{"compound": "ordered Hf0.5Zr0.5", "space_group": "R-3m, #166", "method": "PBEsol", "lattice constant a [Å]": 3.136, "lattice constant c [Å]": 15.40}
{"compound": "TiWAl6", "space_group": "C2/m, #12", "system": "substitutional Sn on the Al site (SnAl) (next to 8 Al, 1 Ti and 3 W), 1 in every 18 substituted", "method": "PBE", "lattice constant a [Å]": 9.330, "lattice constant b [Å]": 3.857, "lattice constant c [Å]": 7.696, "mean distance from the doped site to its 12 nearest neighbours [Å]": 2.883, "change in volume per atom [%]": 2.129}
{"compound": "CuAu-type CuInSe2", "method": "PBEsol", "lattice constant a [Å]": 4.103, "lattice constant c [Å]": 5.737}
{"compound": "Ba2LaTaO6", "space_group": "R-3, #148", "system": "substitutional F on the O site (FO), with 16.7% fluorine", "method": "PBEsol", "lattice constant a [Å]": 6.180, "lattice constant c [Å]": 14.97, "mean distance from the doped site to its nearest neighbour [Å]": 2.229, "change in volume per atom [%]": 2.117}
{"compound": "MgZnAl4O8", "space_group": "F-43m, #216", "method": "PBEsol", "lattice constant a [Å]": 8.102}
{"compound": "InAlPAs", "space_group": "P3m1, #156", "method": "r²SCAN", "lattice constant a [Å]": 4.081, "lattice constant c [Å]": 20.20}
{"compound": "CuPt-ordered In0.5Al0.5P", "method": "PBE", "lattice constant a [Å]": 4.048, "lattice constant c [Å]": 19.87, "density [g/cm³]": 3.599, "mean distance to the nearest neighbour [Å]": 2.427, "shortest distance between two atoms [Å]": 2.369}
{"compound": "WMo2", "space_group": "I4/mmm, #139", "method": "PBEsol", "lattice constant a [Å]": 3.136, "lattice constant c [Å]": 9.420, "density [g/cm³]": 13.47, "mean distance to the nearest neighbour [Å]": 2.717, "shortest distance between two atoms [Å]": 2.717}